First-principles data

CdGeAs0.5P1.5 (space group I-42d), random alloy by DFT-HSE06 → calculated band gap with spin-orbit coupling 1.40 eV, calculated gap bowing 0.15 eV
gallium arsenide, complex of Si substituting for As and Te substituting for As by DFT-r2SCAN → lowest energy found relative to the nearest pair (charge 0, 5.67 Å apart) 0.08 eV